Calculated properties

When the three-step RhCp(CO)2/O2/H2 thermal ALD process for Rh on Rh(111) (doses: 10 Pa for 2 s then 100 Pa for 10 s then 100 Pa for 10 s, with 5 s purges) is calculated with a mean-field microkinetic model on r2SCAN+rVV10//rev-vdW-DF2 (worse than guessing on published processes) (remark: this model missed its lab check; the model has no sink for the precursor's carbon, so any that stays limits growth; no sign that the precursor is stable; the slab's lower magnetic state isn't used; the window has gaps), the high-temperature end of the ALD window for a scan from 50 to 400 °C is 400 °C.